Calculated properties

Calculations on MoO2(acac)2 adsorbed on Mo(110) precovered with 9.1 NH per nm² (1.75 nm² cell, acac: acetylacetonate) with r2SCAN+rVV10//rev-vdW-DF2 (remark: the same calculation in rev-vdW-DF2 missed its lab check on clean surfaces; the layer rearranges into a higher form than its reference, and a lower one may exist; an adsorbed state may be short-lived; the layer has a lower arrangement that the search missed) yield an adsorption energy relative to that on the clean surface (positive = destabilized) of 1.15 eV. With DFT-r2SCAN, we obtain for cleavage fracture along a (10-10) sheet of H_i defects in gallium mononitride (GaN) (P6_3mc) (B4 structure, planar density of hydrogen atoms 6.04/nm², equivalent to 1 in each primitive cell of the plane, zero net cell charge, atomic layers 1.84 Å apart at the cleavage plane, each half ending in Ga and N) (remark: on a k-mesh that may miss the band edges) a theoretical bandgap at a rigid opening displacement of 0.25 Å of 0.00 eV, a theoretical bandgap at a rigid opening displacement of 0.45 Å of 0.00 eV, a theoretical bandgap at a rigid opening displacement of 0.65 Å of 0.00 eV, a theoretical bandgap at a rigid opening displacement of 0.9 Å of 0.00 eV, a theoretical bandgap at a rigid opening displacement of 1.4 Å of 0.00 eV and a theoretical bandgap at a rigid opening displacement of 2.2 Å of 0.00 eV. Calculations on the band of the symmetric Ru-N stretch of N bonded to two C and two Ru (mixed with the motion of the slab's own bonds; skeletal bend at N bonded to two C and two Ru; one mode per cell) at the reacting site after the step Ti(NMe2)4 → Ti(NMe2)3* + NMe2* on Ru(0001), with a quarter layer of O in hcp hollows (2×2) (1.0 nm² cell) with r2SCAN+rVV10 (remark: not checked against measurements; the product may have lower forms) yield an infrared intensity per cell for polarization perpendicular to the surface of 0.2 km/mol. With r2SCAN ΔSCF on r2SCAN+rVV10 geometries, we obtain for a V atom (in ClOV; bonded to O and Cl, and to 2 O of the surface) of the adsorbed product of the step O-H* + O-VOCl2* → (O)2VOCl* + HCl (earlier: VOCl3 binds at O-H and loses Cl as HCl) on amorphous SiO2 surface with OH at an areal density of 4.1 nm⁻² (adsorbed at a surface density of 0.69 × 10¹⁴ per cm²) (remark: its lab check passed, but had no case like this; one small patch, and a learned potential made the glass; the surface is metastable, as it has a lower form; its calibration, in a metal, may not carry over; the product may have lower forms; less sure, as electrons probably drifted into a level that the hole pulls down; less sure for a transition metal in a compound) a V 2p3/2 binding energy (referenced to the vacuum level of the adsorbate-free surface, calibrated to one measured line) of 523.94 eV. With HSE06 (partly with r2SCAN force constants) + T-matrix and Boltzmann transport, we obtain for a Cr dopant on a C site (Cr_C) in 3C-carborundum (charge state +2, 2 unpaired electrons, off-site Cr resembling a vacancy-interstitial pair, free-carrier scattering neglected, defect concentration 1 × 10²⁰ cm⁻³) (remark: the same calculation in r2SCAN missed its lab check on dopants that give free carriers; the defect's scattering is probably a little low; leaves out scattering by the defect's spin or reorientation; from a small supercell, whose images affect the defect strongly; the force constants are rough) a mean phonon relaxation rate due to defect scattering at 2 THz of 1.5 ns⁻¹, a mean phonon relaxation rate due to defect scattering at 3 THz of 54 ns⁻¹, a mean phonon relaxation rate due to defect scattering at 4 THz of 80 ns⁻¹, a mean phonon relaxation rate due to defect scattering at 6 THz of 220 ns⁻¹, a mean phonon relaxation rate due to defect scattering at 8 THz of 250 ns⁻¹ and a mean phonon relaxation rate due to defect scattering at 12 THz of 190 ns⁻¹. Calculations on gaseous Zn(OAc)2 (name: bis(acetato)zinc) with binary-encounter-Bethe (BEB) theory on G0W0 levels//ωB97X-D3(BJ) (remark: not checked against measurements) yield an E(σ_max) for electron-impact ionization of 96 eV. Calculations on an O atom (bonded to 3 Ga; 3.21 Å from the defect) at an O vacancy with two H 4.2 and 7.2 Å away (charge +2; as one H on metal and a hydroxyl; the missing O was bonded to 3 Ga; the metals nearest to the vacant site are Ga at 1.9 Å, Ga at 2.2 Å, Ga at 2.3 Å, Ga at 3.0 Å and Ga at 3.0 Å) in In-Ga-O in the amorphous phase (In:Ga at. ratio 1:5) with HSE06 on r2SCAN geometries (remark: such values missed their lab check; a learned potential made the glass) yield a ¹⁷O quadrupolar coupling constant C_Q of 4.41 MHz. Calculations on Os on In's site in bixbyite In2O3 (Ia-3) (charge +3, spin 1, on the In site with 6 O at a mean 2.19 Å, about C2 symmetry, nucleus: In with 6 O at 2.08 to 2.43 Å, 3.43 Å from the atom with the most spin, mean of 2 alike) with DFT-HSE06 (remark: the isotropic part lacks core polarization) yield an isotropic part of the ¹¹⁵In hyperfine interaction of 27.3 MHz and an axial hyperfine parameter b for indium-115 (with A∥ = a + 2b) of 1.53 MHz. Calculations on an In atom (bonded to 5 O; to 4 O without the defect; 3.18 Å from the defect) at an O vacancy holding one H (charge +1; as H on metal; the missing O was bonded to 1 In and 2 Zn; nearest metals Zn at 1.7 Å, Zn at 1.7 Å, Zn at 2.8 Å, In at 3.0 Å and In at 3.3 Å) in amorphous oxide with a metal composition of In:Ga:Zn = 1:1:4 with HSE06 on r2SCAN geometries (remark: such values missed their lab check, which had only other elements; a learned potential made the glass; includes a lasting rearrangement of the glass) yield a ¹¹⁵In NMR quadrupolar coupling parameter C_Q of 235 MHz. With r2SCAN-D4/SMD//B3LYP-D4, we obtain for the aqueous cleavage of the Si-O bond of SiF-O at a corner of the prism Si6O9, on the edge between its two triangles, whose other corners bear H (a cluster model of SiO2) by H3PO4 (3 further explicit waters, etchant at 1 mol/L, an alternative to the lowest path found, associative path) (remark: this method missed its lab check) a ΔG‡ at 25 °C (maximum rise in G from the reactants or any prior minimum) of 70.3 kJ mol⁻¹. With HSE06 ΔSCF on r2SCAN+rVV10 geometries, we obtain for a surface Hf atom (bonded to 6 O, and to O of the adsorbate; 1.8 Å below the adsorbate-free surface's top heavy atom) beside intact adsorbed SiMe3(OH) on hydroxylated monoclinic HfO2(-111) surface (2.3 terminal OH/nm², 2.3 bridging OH/nm²) (adsorbed at a surface density of 0.76 × 10¹⁴ per cm²) (remark: its lab check passed, but had no case like this; less sure for a transition metal in a compound) a XPS chemical shift of Hf 4f7/2 from the substrate component of 0.21 eV. Calculations on the ligand transfer F* + Al(CH3)3 → CH3* + AlF(CH3)2, which hands CH3 to a top Zr atom (originally bonded to 6 F) on β-ZrF4(-111) (1.80 nm² cell) with rev-vdW-DF2//r2SCAN+rVV10 (remark: r2SCAN+rVV10 missed its lab check on barriers; a higher saddle may lie on the way; a lower path may exist; a more strongly bound state lies off this path) yield an overall activation barrier including product desorption (maximum energy increase from any state to a subsequent one) of 1.23 eV. With DFT-r2SCAN, we obtain for Al on Si's site next to Si on N's site in beta-Si3N4 (P63/m) (on the N site with 3 Si neighbours at a mean 1.73 Å, net spin 1 μB at charge +1 and 0 μB at charge 0) (remark: one charge is never the lowest (negative U); the pair isn't bound at some charges; such values missed their lab check) a reorganisation energy λ for q = +1, starting at the q = 0 equilibrium geometry of 0.82 eV, a Huang–Rhys factor on the q = +1 potential energy surface, starting from the q = 0 structure of 19, an effective mode energy in charge state +1, one-dimensional +1/0 configuration coordinate of 35 meV, a reorganisation energy λ for q = 0, starting at the q = +1 equilibrium geometry of 1.06 eV, a Huang–Rhys factor on the q = 0 potential energy surface, starting from the q = +1 structure of 19 and an effective mode energy in charge state 0, one-dimensional +1/0 configuration coordinate of 49 meV. Calculations on the etch step *Ga + *OH + HF(g) → *Ga-F + H2O(g) (HF turning OH into H2O; once the site has reacted with 1 HF) on bare β-Ga2O3(010) (1.37 nm² cell) with rev-vdW-DF2//r2SCAN+rVV10 (remark: not checked against measurements; the surface is metastable, as it has a lower form) yield a reactant adsorption energy (negative if bound) of -0.31 eV, a ΣE(isolated products) − ΣE(isolated reactants) of 0.42 eV and a reaction energy ΔEr (free reactants to adsorbed products, desorption excluded) of -1.14 eV. With rev-vdW-DF2//r2SCAN+rVV10, we obtain for the reaction Hf(tfac)* + 3 F* → Hf vacancy + HfF3(tfac)(g) (tfac = trifluoroacetylacetonate) at a top Hf atom (originally bonded to 6 F; already out on the surface, 6.3 Å from its lattice site) on fluorinated monoclinic HfO2(-111), with 18.3 F per nm² (in a rebuilt form of the surface, 1.31 nm² cell) (remark: not checked against measurements; the surface has many rebuilt forms, and lower ones may exist; the surface is metastable, as it has a lower form) an E_des(etch product) of 2.73 eV. Calculations on a V atom (in C6H18N3V; bonded to 3 N, and to Si of the surface) of the adsorbed product of the step Si-H* + V(NMe2)4 → Si-V(NMe2)3* + HNMe2 on (2×1)-reconstructed Si(100) surface with each dimer atom capped by one H (adsorbed at a surface density of 0.85 × 10¹⁴ per cm²) with r2SCAN ΔSCF on r2SCAN+rVV10 geometries (remark: not checked against measurements; the product may have lower forms; about the mean of a spin-split line; less sure for a transition metal in a compound) yield a ΔEb(V 2p3/2) relative to the V site with bonds to O and 3 Cl in an isolated VOCl3 molecule of -6.00 eV, an initial-state effect on the vanadium 2p3/2 binding-energy shift with respect to V bound to O and 3 Cl in gas-phase VOCl3 of -3.64 eV and a ΔBE_final(V 2p3/2) vs. V bonded to O and 3 Cl in gas-phase VOCl3 of -2.36 eV. With RPBE//rev-vdW-DF2, we obtain for the reaction Ir(Me-amd)(CO)2* → Ir(Me-amd)(CO)* + CO* on Ir(111) precovered with 5.6 CO per nm² (1.61 nm² cell, Me-amd: N,N'-dimethylacetamidinate) (remark: the barrier may be too high, as the path starts above the reactants' lowest state; the top lies below the separated reactants or products) an Ea,app (from the gas-phase reactant) of 0.50 eV and a transition-state energy relative to that on the clean surface, both referenced to the gas phase of 1.14 eV. With harmonic transition-state theory on r2SCAN+rVV10//rev-vdW-DF2, we obtain for the reaction RhO(EtCp)* → Rh(EtCp)* + O* on Rh(100) (remark: the same calculation in rev-vdW-DF2 missed its lab check on barriers) a base-10 logarithm of the per-site reverse rate constant in s⁻¹ at 300 °C and unit coverages of 9.1. With PBEsol at r2SCAN's lattice, we obtain for a P dopant on an O site (P_O) in alpha-aluminum(III) oxide (defect charge 0, C2 point symmetry) a mean P–Al distance (defect P to 2 Al neighbours) of 2.105 Å. Calculations on the band of the Ga-O stretch of O bonded to Ga and Si (mixed with the antisymmetric Si-Cl stretch of Cl bonded to Si; one mode per cell) at the reacting site before the step O-H* + O-Si(SiCl3)Cl2* → (O)2Si(SiCl3)Cl* + HCl (earlier: Si2Cl6 binds at O-H and loses Cl as HCl; SiCl3 = trichlorosilyl) on a-InGaZnO4 with 6.9 surface OH sites per nm² (1.2 nm² per periodic cell) with r2SCAN+rVV10 (remark: not checked against measurements; one small patch, and a learned potential made the glass) yield an infrared intensity per cell for polarization perpendicular to the surface of 85 km/mol. Calculations on gaseous Ru(C4H6)(CO)3 (name: (butadiene)tricarbonylruthenium) with G0W0@ωB97X-D3(BJ)//ωB97X-D3(BJ) (remark: not checked against measurements) yield a negative of the energy of occupied level 19 relative to vacuum, counted from the highest, degenerate levels grouped of 34.6 eV. With DFT-r2SCAN, we obtain for cadmium(II) telluride (CdTe) (F-43m) (shear plane (111), shear direction [-1-12], remaining stresses zero) a τ_true(γ = 21%) of 2.80 GPa and a τ_true(γ = 24.5%) of 3.29 GPa. Calculations on the C interstitial near the SiO2/Si(001) interface (model 2) (1.3 Å into the Si from interface 1, bonded to 3 Si at charge +1, bonded to 3 Si at charge -2) with DFT-HSE06 (remark: one site in one model) yield a total spin magnetic moment (q = -1) of 1 Bohr magnetons, a closest-neighbor bond length of the C atom, to Si, charge state -1 of 1.759 Å, an IAO-based partial atomic charge on C at total charge -1 of -1.20 e and a max. Hirshfeld spin per atom (Si, q = -1) of 0.31 Bohr magnetons. Calculations on a Mg–H defect pair (Mg_Al–H_i) in rhombohedral lanthanum aluminium oxide (R-3c) (most stable geometry for each charge state) with DD-r2SCAN (remark: rough, as the host's stress is far from linear; not checked against measurements) yield a relaxation volume in charge state 0 of 9.7 Å^3, a slope of the defect formation energy versus biaxial strain in the (001) plane (tensile positive) for charge state 0 of -238 meV/%, a strain derivative of the defect formation energy for uniaxial stress along [100] (tensile strain positive), charge state 0, minimum over defect orientations of -87 meV/% and a dE_f/dε for uniaxial stress ∥ [100] (ε > 0 in tension, q = 0, max. over orientations) of 2 meV/%.